rev-vdW-DF2 + harmonic transition-state theory run on outward hopping of atomic N at the Mo(111) facet, subsurface (up to 2.15 Å deep) → surface, most stable site of each, for the weakest-bound N at 5.8 atoms/nm² (3/cell), others still adsorbed (remark: not checked against measurements) finished: lg(k/s⁻¹) at 200 °C = -1.7, lg(k/s⁻¹) at 300 °C = 0.9, lg(k/s⁻¹) at 400 °C = 2.7
r2SCAN+rVV10 run on hydroxylated α-Al2O3(0001) surface with 15.3 bridging OH groups per nm², band of the symmetric C-H stretch of CH3 bonded to C (mixed with the antisymmetric C-H stretch of CH2 bonded to two C; one mode per cell) at the reacting site after the step O-H* + Ru(EtCp)2 → O-Ru(EtCp)* + EtCpH, cell covering 1.4 square nanometres (remark: not checked against measurements; the product may have lower forms) finished: infrared intensity I⊥ (per cell, field perpendicular to the surface plane) = 6.5 km/mol
HSE06 ΔSCF on r2SCAN+rVV10 geometries run on Cu2O(111) (clean surface), O atom (in C5HF6O2; bonded to C, and to Cu of the surface; one of 2 alike) of reacted hexafluoroacetylacetone (enol) (split into C5HF6O2 (on Cu) and H (on O)), at a coverage of 0.81/nm² (remark: not checked against measurements; another termination may be more stable; the surface is metastable, as it has a lower form; includes a rearrangement of the slab; other products may be lower; less sure, as electrons probably drifted into a level that the hole pulls down) finished: O 1s XPS binding-energy shift relative to O bonded to C in gaseous 1,1,1,5,5,5-hexafluoro-2,4-pentanedione = -1.51 eV
a mean-field microkinetic model on r2SCAN+rVV10//rev-vdW-DF2 (worse than guessing on published processes) run on thermal atomic layer deposition of CoSi2 on the Co/Si-terminated (110) surface of CoSi2 by sequential exposure to Co(acac)3 and SiH3Cl, doses: 10 Pa for 2 s then 100 Pa for 10 s, with 5 s purges, acac: acetylacetonate (remark: this model missed its lab check; the model has no sink for the precursor's carbon, so any that stays limits growth; saturation is unsure, as dense layers rebuild the surface; no growth of CoSi2, with solid C favoured; that may be false, as this functional puts deposition too far uphill) finished: net Co loading per cycle at T = 100 °C = 0.00 atoms/nm², net Si loading per cycle at T = 100 °C = 0.00 atoms/nm², net Co loading per cycle at T = 200 °C = 0.00 atoms/nm², net Si loading per cycle at T = 200 °C = 0.00 atoms/nm²
HSE06 on r2SCAN geometries run on amorphous In-Zn oxide (In:Zn = 1:3), O atom (bonded to 3 In and 1 Zn; 1.92 Å from the defect) at interstitial H (charge +1; as a hydroxyl; nearest metals Zn at 2.3 Å, In at 2.5 Å, In at 2.5 Å, In at 2.7 Å and In at 2.8 Å) (remark: such values missed their lab check; a learned potential made the glass) finished: ¹⁷O quadrupolar coupling constant C_Q = 3.76 MHz
r2SCAN run on In-Zn-O in the amorphous phase (In:Zn at. ratio 5:1), O atom (bonded to 4 In; 2.64 Å from the defect) at interstitial H (charge -1; as H on metal; nearest metals In at 1.8 Å, In at 2.3 Å, In at 2.5 Å, In at 3.1 Å and In at 3.1 Å) (remark: such values missed their lab check; a learned potential made the glass; usually not the lowest form at this charge; includes a lasting rearrangement of the glass; the sign means little, as η is near 1) finished: ¹⁷O quadrupolar coupling constant C_Q = 1.24 MHz, ηQ = 0.90
B3LYP-D4/C-PCM run on the third transition state in the aqueous cleavage of the Si-N bond of Si(CH2SiH3)(OH)2-NHSiH3 (a cluster model of SiCN) by HO2⁻ (keeping its O-O bond), 3 further explicit waters, etchant at 1 mol/L, associative path; at this point: Si-N breaks and H transfer finished: interatomic distance r(Si-N) for the bond to the departing group = 2.127 Å, imaginary frequency magnitude = 562 cm^-1
r2SCAN+rVV10 run on NH2-functionalized (101) face of α-cristobalite SiO2 (4.9 groups/nm²), band of the Si-N stretch of NH2 bonded to Si (3 modes per cell) at the reacting site before the step N-H* + Hf(NEtMe)4 → N-Hf(NEtMe)3* + HNEtMe, cell covering 1.6 square nanometres (remark: one of several forms of this termination) finished: average bond length for the stretching mode = 1.707 Å, interatomic force constant along the bond axis, from the Cartesian Hessian = 22.6 eV/Å²
rev-vdW-DF2 run on CNH/RuAl(110) with mixed Al/Ru termination finished: smallest bond length between C of the adsorbate and Ru of the surface = 1.90 Å, smallest bond length between N of the adsorbate and Ru of the surface = 2.18 Å, C-N bond length of the adsorbed species = 1.26 Å, N-H bond length of the adsorbed species = 1.02 Å
r2SCAN run on cubic Dy2O3, Se on the O site finished: minimum Se–O interatomic distance in charge state +1 = 2.42 Å, Se off-site displacement, q = +1 = 0.82 Å, minimum Se–Dy interatomic distance in charge state 0 = 2.56 Å, Se off-site displacement, q = 0 = 0.52 Å, minimum Se–Dy interatomic distance in charge state -1 = 2.56 Å, Se off-site displacement, q = -1 = 0.51 Å
r2SCAN run on cubic AlSb in F-43m finished: unit-cell edge length a = 6.176 Å [observed: a = 6.135 Å (zinc blende)]
r2SCAN+rVV10 on rescaled rev-vdW-DF2 geometries run on S-substituted Ti5Si3(0001) (one Si replaced in the terminating Si/Ti plane) (remark: the same calculation in rev-vdW-DF2 missed its lab check on pure metals; the slab may have a lower magnetic state) finished: energy to replace one silicon atom with sulfur, using gaseous H2S minus H2 as the source and solid silicon as the sink = -2.23 eV
r2SCAN run on In-Ga-O in the amorphous phase (In:Ga at. ratio 3:1), O atom (bonded to 4 In; 3.83 Å from the defect) at interstitial H (charge +1; as a hydroxyl; nearest metals In at 2.7 Å, In at 2.7 Å, In at 2.8 Å, Ga at 3.1 Å and In at 3.5 Å) (remark: such values missed their lab check; a learned potential made the glass) finished: ¹⁷O quadrupolar coupling constant C_Q = 3.24 MHz, ηQ = 0.77
r2SCAN run on wurtzite GaN alloyed with Fe at 16.7% of the cation sites, 0 GPa, Ga40Fe8N48 quasirandom supercell, single configuration, one polar domain (remark: not checked against measurements; an electronic state is unsure) finished: second-order elastic constant C11 = 338 GPa, second-order elastic constant C12 = 135 GPa, second-order elastic constant C13 = 106 GPa, second-order elastic constant C33 = 368 GPa, second-order elastic constant C44 = 88 GPa
HSE06 ΔSCF on r2SCAN geometries run on ordered Hf0.5Zr0.5O2 in Pc, pair made of Ga on the Hf site and Ga on the Hf site, polar orthorhombic phase, Hf and Zr in alternate (001) planes, charge -2, atom: Ga with 6 O at 1.94 to 2.28 Å, part of the defect (remark: such values missed their lab check, which had only other elements) finished: Ga 2p XPS chemical shift vs. Ga on the Hf site (q = -1) = -0.20 eV
HSE06 on r2SCAN geometries run on Ga-Zn-O in the amorphous phase (Ga:Zn at. ratio 2:1), Ga atom (neighbours O at 1.83, 1.84 and 1.87 Å; H at 1.59 Å; nearest metal Ga at 2.90 Å; 1.59 Å from the defect) at an O vacancy holding one H (charge +1; as H on metal; the missing O was bonded to 2 Ga and 1 Zn; nearest metals Ga at 1.7 Å, Zn at 2.0 Å, Ga at 2.5 Å, Zn at 2.9 Å and Ga at 3.1 Å) (remark: such values missed their lab check; a learned potential made the glass; includes a lasting rearrangement of the glass) finished: NQCC C_Q for Ga-71 = 13.2 MHz, ηQ = 0.18
RPBE on rescaled r2SCAN geometries run on trigonal Ta2N in P-3m1, freestanding 1.96 nm thick membrane with (0001) surface orientation, made, 12 atomic planes, both surfaces ending in Ta 1.26 Å above the adjacent N plane as cut (remark: not checked against measurements) finished: energy per atom relative to the bulk crystal at 0 K = 0.243 eV/atom, effective surface energy γ_eff at 0 K (excess energy per nominal area) = 2.80 J/m^2
r2SCAN run on amorphous In-Ga-Zn oxide (In:Ga:Zn = 1:3:6), O atom (bonded to 1 In, 1 Ga and 2 Zn; 2.60 Å from the defect) at an O vacancy (charge +2; the missing O was bonded to 1 In and 3 Zn; nearest metals Zn at 2.0 Å, Zn at 2.0 Å, In at 2.4 Å, Zn at 2.5 Å and Zn at 2.9 Å) (remark: such values missed their lab check; a learned potential made the glass) finished: ¹⁷O quadrupolar coupling constant C_Q = -2.14 MHz, ηQ = 0.30
HSE06 on r2SCAN geometries run on In-Ga-O in the amorphous phase (In:Ga at. ratio 1:2), Ga atom (bonded to 4 O; 3.67 Å from the defect) at an O vacancy (charge 0; the missing O was bonded to 1 In and 2 Ga; nearest metals In at 1.6 Å, Ga at 1.7 Å, Ga at 2.4 Å, Ga at 3.2 Å and Ga at 3.7 Å) (remark: such values missed their lab check; a learned potential made the glass) finished: NQCC C_Q for Ga-71 = 15.0 MHz
HSE06-D3(BJ)//r2SCAN+rVV10 run on dimerized Si(100)-(2×1) with one terminal Si-H bond per dimer atom, etch step H(g) → H (on the site's neighbour Si), with the surface's Si-Si parted (the first reaction of H• near the Si-Si back bond of (*Si)2(*SiH)SiH; biaxially strained by +2%), computational cell spanning 1.23 nm² in the surface plane (remark: not checked against measurements) finished: ΔE_rxn from isolated reactants to product = -1.00 eV
ωB97X-D3(BJ) run on transition state of the gas-phase reaction MoH2Cp2 + C6H5OH → MoH2(OC6H5)Cp + CpH, singlet path; second reactant: a molecular model of a phenolic hydroxyl; surface modeled: an oxidised carbon mask, or a resist finished: r(H–C) for the bond being formed = 1.36 Å, Mayer bond order (MBO) of the H–C bond being formed = 0.53
harmonic transition-state theory on optB88-vdW//rev-vdW-DF2 run on reaction SiH2Cl2* → SiH2Cl* + Cl* on Si-terminated NbSi2(10-12) precovered with 3.9 N(CH3)2 per nm², 1.53 nm² of surface per periodic cell (remark: the same calculation in rev-vdW-DF2 missed its lab check on clean surfaces' barriers; the surface itself rearranges; the barrier may be far too high, as the path may not begin at the reactant's lowest pose; the layer rearranges into a higher form than its reference, and a lower one may exist; getting through the layer probably has a higher barrier; the saddle is mainly another motion than the bond's breaking; further bonds break past the saddle) finished: log10 kb (s⁻¹ per site, unit coverages) at 300 °C = 2.6
r2SCAN+rVV10 run on W vacancy (V_W) close to the interface between amorphous Al2O3 and the underlying monolayer WSe2, 3.2 Å inside the 1L-WSe2 from interface 2, site with 6 bonds to Se (remark: one site in one model; a metastable level in HSE06; the carrier is trapped on other atoms nearby; the same calculation in HSE06 missed its lab check) finished: Et − EV (-1/-2, ML WSe2) = 0.87 eV
LAK on r2SCAN geometries run on Si3Ge (P-4m2) doped with bismuth to 1.9×10²⁰ cm⁻³ (1.56% of the germanium sites), atomically ordered alloy, neutral dopants on a regular lattice, r2SCAN cell of the dopant-free crystal, SOC off (remark: not checked against measurements) finished: band velocity renormalization v/v_undoped at the Fermi surface (corrected for Brillouin-zone folding) = 0.98, unfolded spectral weight at the Fermi level = 77 %, Bi contribution to the band at the Fermi level = 6.3 %, fraction of the band on the replaced host atom prior to doping, at the Fermi surface = 0.6 %
RPBE//r2SCAN+rVV10 run on clean Y2O3(111) surface of the bixbyite phase, reaction YCl3(CH3CN)2* + 3 H* (on O) → Y vacancy holding 3 H + YCl3(CH3CN)2(g) at a top Y atom (originally bonded to 5 O), simulation cell with a 1.94 nm² cross-section parallel to the surface (remark: not checked against measurements; a state may be metastable) finished: E_des(etch product) = 2.93 eV
PBEsol run on B1 ZrN, diffusion of Zr-site Ni via Zr vacancies, path: the lowest for long-range travel (remark: a rival form or path lies close; not checked against measurements) finished: migration barrier at a hydrostatic volumetric strain of -1.5% = 2.844 eV, migration barrier at a hydrostatic volumetric strain of +1.5% = 2.591 eV, Em at -2% biaxial (001) in-plane strain, most favourable orientation = 2.898 eV, Em at +2% biaxial (001) in-plane strain, most favourable orientation = 2.472 eV, Em under [100] uniaxial stress at -1% strain (most favourable orientation) = 2.778 eV, Em under [100] uniaxial stress at +1% strain (most favourable orientation) = 2.653 eV
transition-state theory on PBEsol run on isolated Mn adatom at the B-type step (triangular microfacet) on Hf(0001) (remark: the same calculation in r2SCAN+rVV10 missed its lab check on barriers; functionals disagree on its spin; only a scale, as the barrier is under 3 kT) finished: adatom jump rate per path on the terrace at 25 °C = 1.6e+11 s⁻¹, adatom jump rate per path on the terrace at 100 °C = 2.6e+11 s⁻¹, adatom jump rate per path on the terrace at 250 °C = 4.4e+11 s⁻¹, adatom jump rate per path on the terrace at 400 °C = 6e+11 s⁻¹
r2SCAN on r2SCAN+rVV10 geometries run on amorphous hydrogenated silicon with 10 at.% hydrogen content (simulated as H12Si108), one Kr atom, at one cell's bottleneck, in a ring of 8 Si atoms, centred 2.17 Å from the nearest atom of the undisturbed glass, closest contact Kr to Si 2.82 Å (remark: not checked against measurements; a learned potential made the glass; bonds of the glass change; a lower path may be missing) finished: activation energy for permeation, from the gas phase to the top of the easiest path through the glass = 5.74 eV, activation energy for diffusion, from the most stable site to the top of the easiest path through the glass = 5.57 eV
PBEsol run on Si solute at the Σ9 (114)[1-10] STGB in fcc Ir, solute coverage 0.8 atoms/nm² (remark: the same calculation in r2SCAN missed its lab check; a lower structure may exist) finished: lowest segregation energy E_seg,min with respect to the most stable solute site in bulk Ir (negative if bound) = -0.89 eV
LAK on r2SCAN geometries run on In-Ga-O in the amorphous phase (In:Ga at. ratio 2:1), O atom (bonded to 3 In and 1 Ga; 3.20 Å from the defect) at interstitial H (charge +1; as a hydroxyl; nearest metals Ga at 2.4 Å, In at 2.6 Å, Ga at 2.8 Å, Ga at 2.9 Å and In at 3.0 Å) (remark: such values missed their lab check; a learned potential made the glass) finished: ¹⁷O quadrupolar coupling constant C_Q = 3.10 MHz
r2SCAN ΔSCF on r2SCAN+rVV10 geometries run on amorphous HfO2 with 6.7 OH per nm², surface Hf atom (bonded to 7 O; 3.1 Å below the adsorbate-free surface's top heavy atom) beside intact adsorbed TiF4, coverage 0.84 per nm² (remark: its lab check passed, but had no case like this; one small patch, and a learned potential made the glass; partly dissociated, with a bond stretched by over 18%; a bond of the surface opens; less sure for a transition metal in a compound) finished: Hf 4f7/2 BE shift from the substrate signal = 0.55 eV, Hf 4f7/2 BE shift from the substrate line (initial-state part only) = 0.42 eV, core-hole screening contribution to the Hf 4f7/2 BE shift relative to the substrate signal = 0.13 eV
r2SCAN run on In-Zn-O in the amorphous phase (In:Zn at. ratio 1:1), Zn atom (bonded to 4 O; 2.87 Å from the defect) at interstitial H (charge -1; as H on metal; nearest metals Zn at 1.7 Å, In at 1.9 Å, Zn at 2.9 Å, Zn at 3.3 Å and Zn at 3.4 Å) (remark: not checked against measurements; a learned potential made the glass; usually not the lowest form at this charge; includes a lasting rearrangement of the glass; without the cell's charged background, about 0.2 eV higher per unit of positive charge; with the core hole its sign may differ) finished: initial-state Zn 1s core-level shift (CLS) from the mean Zn binding energy in the defect-free film = 0.09 eV, Zn 1s binding energy shift in the initial-state approximation, relative to the same atom without the defect = 0.38 eV